First-principles data

glassy Ge$_{24}$As$_{15}$Te$_{29}$S$_{32}$ (at.%) by r2SCAN+rVV10 (remark: a learned potential made the glass) => optical dielectric constant 9.06, total static dielectric constant 13.3
glassy Si$_{0.56}$Ba$_{0.19}$B$_{0.13}$Al$_{0.12}$O$_{0.74}$N$_{0.63}$ by r2SCAN+rVV10 (remark: a learned potential made the glass) => average bond distance 2.060 Å, energy of formation -2.119 eV atom⁻¹
glassy Ge$_{39}$Se$_{61}$ (at.%) by r2SCAN+rVV10 (remark: a learned potential made the glass) => harmonic heat capacity at 500 K 0.319 J/g·K, harmonic heat capacity at 600 K 0.321 J/g·K
glassy (SiO$_{2}$)$_{0.92}$(MgO)$_{0.08}$ by r2SCAN+rVV10 (remark: a learned potential made the glass) => dens. 2.287 g/cm3, Young's modulus (Y) 71.259 GPa, average coordination number of the cations 4.024, average bond distance 1.653 Å, energy of formation -2.960 eV atom⁻¹
glassy HfO$_{2}$–ZrO$_{2}$ (86 mol% HfO$_{2}$, 14 mol% ZrO$_{2}$) by r²SCAN (remark: a learned potential made the glass) => static relative permittivity ε$_{r}$ 19.795
glassy (In$_{2}$O$_{3}$)$_{0.661}$(Ga$_{2}$O$_{3}$)$_{0.125}$(ZnO)$_{0.214}$ by r2SCAN with HSE06's shift (remark: a learned potential made the glass) => refractive index (633 nm) 2.115
glassy Al$_{0.5}$Si$_{0.5}$O$_{1.105}$N$_{0.43}$ by r2SCAN with HSE06's shift (remark: a learned potential made the glass) => theoretical band gap energy by the Tauc method 5.508 eV, refractive index (633 nm) 1.727
glassy Si$_{0.58}$Ca$_{0.34}$Al$_{0.08}$O$_{0.95}$N$_{0.447}$ by r2SCAN+rVV10 (remark: a learned potential made the glass) => dens. 2.913 g/cm3, Young's modulus (Y) 114.903 GPa, average coordination number of the cations 4.765, average bond distance 2.018 Å, energy of formation -2.529 eV atom⁻¹
glassy (SiO$_{2}$)$_{0.78}$(Na$_{2}$O)$_{0.165}$(P$_{2}$O$_{5}$)$_{0.055}$ by r2SCAN+rVV10 (remark: a learned potential made the glass) => mean Z*_Na 1.09 e, mean Z*_O -1.57 e, mean Z*_P 3.18 e, mean Z*_Si 3.13 e
glassy (Ta$_{2}$O$_{5}$)$_{0.848}$(Al$_{2}$O$_{3}$)$_{0.057}$(ZrO$_{2}$)$_{0.095}$ by r2SCAN+rVV10 (remark: a learned potential made the glass) => optical dielectric constant 4.27, total static dielectric constant 21.0
amorphous Si2N2O, Tl on Si's site, mean over sites by HSE06 (remark: this method missed its lab check in oxides; a learned potential made the glass; often inside a band) => vertical (Franck–Condon) -1 → -2 transition level above the VBM 5.31 eV, vertical defect level below E$_{c}$, charge state -1 to -2 -0.60 eV
amorphous AlPO4 by r2SCAN+rVV10 (remark: a learned potential made the glass) => mass density ρ$_{m}$ 2.49 g/cm3